First-principles data

a-In-Zn-O (cation ratio In:Zn = 1:2), O atom (bonded to 3 In and 1 Zn at 1.99 to 2.43 Å), pristine, quenched model 7 by r2SCAN with semicore states (remark: such values missed their lab check; a learned potential made the glass) -> C_Q(¹⁷O) 3.05 MHz
a-In–Ga–Zn–O with cation ratio In:Ga:Zn = 10:1:1, O atom (bonded to 2 In and 1 Zn; to 3 In and 1 Zn without the defect; 3.35 Å from the defect) at interstitial H (charge -1; as a hydroxyl; nearest metals Ga at 2.4 Å, In at 2.6 Å, In at 2.7 Å, In at 2.7 Å and In at 3.2 Å) by r2SCAN meta-GGA (remark: such values missed their lab check; a learned potential made the glass; metals trap two of the electrons, and in HSE06 such forms are almost never as stable as charge +1; includes a lasting rearrangement of the glass) -> C_Q(¹⁷O) 4.81 MHz, EFG asymmetry parameter η 0.80
amorphous In-Ga-Zn oxide (In:Ga:Zn = 1:2:1), O atom (bonded to 1 In and 3 Zn at 1.96 to 2.08 Å), defect-free, quenched sample 5 by LAK on r2SCAN geometries (remark: such values missed their lab check; a learned potential made the glass) -> C_Q(¹⁷O) -2.25 MHz
a-In–Ga–Zn–O with cation ratio In:Ga:Zn = 1:1:4, O atom (bonded to 1 In and 3 Zn; 3.00 Å from the defect) at an O vacancy with one H 3.8 Å away (charge -1; as H on metal; the missing O was bonded to 1 In, 1 Ga and 2 Zn; the metals nearest to the vacant site are Zn at 1.6 Å, In at 1.6 Å, Zn at 2.1 Å, Zn at 2.4 Å and Ga at 2.9 Å) by LAK on r2SCAN geometries (remark: such values missed their lab check; a learned potential made the glass; it may ionize in a larger cell; metals trap two of the electrons, and in HSE06 such forms are almost never as stable as charge +1) -> C_Q(¹⁷O) -0.98 MHz
a-Ga-Zn-O (cation ratio Ga:Zn = 1:5), O atom (bonded to 1 Ga and 2 Zn; to 1 Ga and 3 Zn without the defect; 3.04 Å from the defect) at interstitial H (charge +1; as a hydroxyl; nearest metals Zn at 2.5 Å, Zn at 2.6 Å, Zn at 2.6 Å, Zn at 2.7 Å and Zn at 2.7 Å) by HSE06 on r2SCAN geometries (remark: such values missed their lab check; a learned potential made the glass; includes a lasting rearrangement of the glass) -> C_Q(¹⁷O) 4.93 MHz
a-In-Zn-O (cation ratio In:Zn = 1:3), O atom (bonded to 2 In and 2 Zn; 2.65 Å from the defect) at an O vacancy with one H 2.1 Å away (charge -1; as H on metal; the missing O was bonded to 2 In and 2 Zn; the metals nearest to the vacant site are Zn at 1.7 Å, In at 2.0 Å, Zn at 2.3 Å, In at 2.6 Å and Zn at 2.6 Å) by r2SCAN meta-GGA (remark: such values missed their lab check; a learned potential made the glass; it may ionize in a larger cell; metals trap two of the electrons, and in HSE06 such forms are almost never as stable as charge +1) -> C_Q(¹⁷O) -2.81 MHz, EFG asymmetry parameter η 0.83
a-In2O3, O atom (bonded to 3 In; 3.31 Å from the defect) (the lower in coupling of 2 such) at interstitial H (charge +1; as a hydroxyl; nearest metals In at 2.7 Å, In at 2.7 Å, In at 2.7 Å, In at 3.2 Å and In at 3.8 Å) by LAK on r2SCAN geometries (remark: such values missed their lab check; a learned potential made the glass; the structure isn't a minimum in HSE06; the sign means little, as η is near 1) -> C_Q(¹⁷O) 3.66 MHz
a-In-Zn-O (cation ratio In:Zn = 2:1), O atom (bonded to 3 In; 3.04 Å from the defect) at an O vacancy (charge 0; the missing O was bonded to 3 In; nearest metals In at 1.7 Å, In at 2.1 Å, In at 3.4 Å, In at 3.6 Å and In at 3.8 Å) by LAK on r2SCAN geometries (remark: such values missed their lab check; a learned potential made the glass; it may ionize in a larger cell) -> C_Q(¹⁷O) 5.02 MHz
a-In–Ga–Zn–O with cation ratio In:Ga:Zn = 5:1:6, O atom (bonded to 2 In and 2 Zn at 1.99 to 2.47 Å), pristine, quenched model 6 by LAK on r2SCAN geometries (remark: such values missed their lab check; a learned potential made the glass) -> C_Q(¹⁷O) 2.89 MHz
amorphous In-Zn oxide (In:Zn = 5:1), O atom (bonded to 3 In; 3.98 Å from the defect) at interstitial H (charge -1; as a hydroxyl; nearest metals Zn at 2.5 Å, In at 2.6 Å, In at 2.6 Å, In at 2.7 Å and In at 3.1 Å) by LAK on r2SCAN geometries (remark: such values missed their lab check; a learned potential made the glass; it may ionize in a larger cell; metals trap two of the electrons, and in HSE06 such forms are almost never as stable as charge +1; includes a lasting rearrangement of the glass) -> C_Q(¹⁷O) 4.91 MHz
amorphous In-Ga oxide (In:Ga = 2:1), O atom (bonded to 1 In and 2 Ga; 3.13 Å from the defect) at an O vacancy (charge 0; the missing O was bonded to 2 In and 1 Ga; nearest metals In at 1.9 Å, In at 2.1 Å, Ga at 2.2 Å, In at 3.6 Å and In at 3.6 Å) by HSE06 on r2SCAN geometries (remark: such values missed their lab check; a learned potential made the glass; it may ionize in a larger cell) -> C_Q(¹⁷O) 6.34 MHz
low-density amorphous structure of InGaZnO4 at 5.53 grams per cubic centimetre, O atom (bonded to 2 In, 1 Ga and 1 Zn; 3.23 Å from the defect) at an O vacancy with one H 4.3 Å away (charge +1; as H on metal; the missing O was bonded to 3 Ga and 1 Zn; the metals nearest to the vacant site are Ga at 2.1 Å, Zn at 2.2 Å, Ga at 2.4 Å, Ga at 2.5 Å and Ga at 3.1 Å) by LAK on r2SCAN geometries (remark: such values missed their lab check; a learned potential made the glass; the structure isn't a minimum in HSE06) -> C_Q(¹⁷O) 3.35 MHz
a-Ga-Zn-O (cation ratio Ga:Zn = 2:1), O atom (bonded to 2 Ga and 1 Zn; 2.88 Å from the defect) at an O vacancy (charge +2; the missing O was bonded to 3 Ga; nearest metals Ga at 1.7 Å, Ga at 1.9 Å, Ga at 2.5 Å, Ga at 3.3 Å and Zn at 3.3 Å) by r2SCAN meta-GGA (remark: such values missed their lab check; a learned potential made the glass; includes a lasting rearrangement of the glass) -> C_Q(¹⁷O) 4.70 MHz, EFG asymmetry parameter η 0.36
a-Ga-Zn-O (cation ratio Ga:Zn = 1:1), O atom (neighbours Ga at 1.86 Å (which has 4 O), Ga at 1.98 Å (5 O), Zn at 2.01 Å (4 O), Zn at 2.18 Å (5 O); 3.94 Å from the defect) at interstitial H (charge -1; as H on metal; nearest metals Zn at 1.6 Å, Zn at 1.7 Å, Ga at 3.2 Å, Ga at 3.2 Å and Ga at 3.5 Å) by HSE06 on r2SCAN geometries (remark: such values missed their lab check; a learned potential made the glass; usually not the lowest form at this charge; includes a lasting rearrangement of the glass; the sign means little, as η is near 1) -> C_Q(¹⁷O) 3.18 MHz, EFG asymmetry parameter η 0.89
a-In-Ga-O (cation ratio In:Ga = 1:2), O atom (bonded to 3 In and 1 Ga; 3.18 Å from the defect) at an O vacancy with one H 4.3 Å away (charge +1; as H on metal; the missing O was bonded to 1 In and 2 Ga; the metals nearest to the vacant site are Ga at 1.9 Å, In at 2.0 Å, Ga at 2.3 Å, In at 2.9 Å and Ga at 3.5 Å) by HSE06 on r2SCAN geometries (remark: such values missed their lab check; a learned potential made the glass) -> C_Q(¹⁷O) 3.38 MHz
a-In–Ga–Zn–O with cation ratio In:Ga:Zn = 1:3:6, O atom (bonded to 1 Ga and 3 Zn at 1.89 to 2.46 Å), pristine, quenched model 6 by r2SCAN with semicore states (remark: such values missed their lab check; a learned potential made the glass) -> C_Q(¹⁷O) -4.34 MHz
a-In–Ga–Zn–O with cation ratio In:Ga:Zn = 1:4:1, O atom (bonded to 3 Ga; 2.63 Å from the defect) at an O vacancy (charge 0; the missing O was bonded to 3 Ga; nearest metals Ga at 1.4 Å, Ga at 1.7 Å, Ga at 2.0 Å, Ga at 3.3 Å and Ga at 3.7 Å) by r2SCAN meta-GGA (remark: such values missed their lab check; a learned potential made the glass; includes a lasting rearrangement of the glass) -> C_Q(¹⁷O) 4.82 MHz, EFG asymmetry parameter η 0.33
amorphous Ga-Zn oxide (Ga:Zn = 1:2), O atom (neighbours Ga at 1.85 Å (which has 4 O), Ga at 1.88 Å (4 O), Zn at 1.97 Å (4 O); 2.4 Å from the defect) at interstitial H (charge -1; as H on metal; nearest metals Zn at 1.6 Å, Zn at 2.0 Å, Zn at 2.4 Å, Ga at 2.5 Å and Ga at 2.9 Å) by LAK on r2SCAN geometries (remark: such values missed their lab check; a learned potential made the glass; usually not the lowest form at this charge; includes a lasting rearrangement of the glass) -> C_Q(¹⁷O) 4.19 MHz, EFG asymmetry parameter η 0.41
a-Ga-Zn-O (cation ratio Ga:Zn = 5:1), O atom (bonded to 3 Ga; 3.16 Å from the defect) at an O vacancy holding one H (charge -1; as H on metal; the missing O was bonded to 2 Ga and 1 Zn; nearest metals Ga at 1.6 Å, Ga at 1.6 Å, Zn at 2.3 Å, Ga at 2.9 Å and Ga at 3.1 Å) by r2SCAN meta-GGA (remark: such values missed their lab check; a learned potential made the glass; metals trap two of the electrons) -> C_Q(¹⁷O) 5.18 MHz, EFG asymmetry parameter η 0.77
amorphous In-Ga-Zn oxide (In:Ga:Zn = 2:1:2), O atom (bonded to 1 In and 2 Zn; 3.87 Å from the defect) at an O vacancy (charge +2; the missing O was bonded to 1 In, 1 Ga and 1 Zn; nearest metals Ga at 1.9 Å, Zn at 2.0 Å, In at 2.6 Å, Ga at 3.3 Å and Ga at 3.3 Å) by LAK on r2SCAN geometries (remark: such values missed their lab check; a learned potential made the glass; includes a lasting rearrangement of the glass) -> C_Q(¹⁷O) 5.42 MHz
a-In–Ga–Zn–O with cation ratio In:Ga:Zn = 2:3:1, O atom (of a hydroxyl; neighbours Ga at 2.05 Å (which has 6 O), Ga at 2.12 Å (5 O), In at 2.25 Å (5 O); H at 0.972 Å; 0.97 Å from the defect) at an O vacancy holding two H (charge +2; as one H on metal and a hydroxyl; the missing O was bonded to 2 In and 2 Ga; nearest metals Ga at 1.9 Å, Ga at 2.4 Å, In at 2.5 Å, In at 3.0 Å and In at 3.4 Å) by HSE06 on r2SCAN geometries (remark: such values missed their lab check; a learned potential made the glass) -> C_Q(¹⁷O) -5.21 MHz, EFG asymmetry parameter η 0.58
amorphous In-Ga oxide (In:Ga = 3:1), O atom (bonded to 4 In at 2.10 to 2.27 Å), defect-free, quenched sample 8 by r2SCAN with semicore states (remark: such values missed their lab check; a learned potential made the glass) -> C_Q(¹⁷O) 2.06 MHz
a-In–Ga–Zn–O with cation ratio In:Ga:Zn = 1:3:2, O atom (bonded to 1 In, 1 Ga and 2 Zn; 3.10 Å from the defect) at interstitial H (charge -1; as a hydroxyl; nearest metals Zn at 2.6 Å, Zn at 2.7 Å, Ga at 2.7 Å, In at 2.8 Å and Ga at 2.9 Å) by HSE06 on r2SCAN geometries (remark: such values missed their lab check; a learned potential made the glass; metals trap two of the electrons, and in HSE06 such forms are almost never as stable as charge +1; the sign means little, as η is near 1) -> C_Q(¹⁷O) -2.33 MHz
a-In-Zn-O (cation ratio In:Zn = 1:1), O atom (bonded to 2 In and 2 Zn at 1.96 to 2.33 Å), pristine, quenched model 7 by r2SCAN with semicore states (remark: such values missed their lab check; a learned potential made the glass) -> C_Q(¹⁷O) 1.09 MHz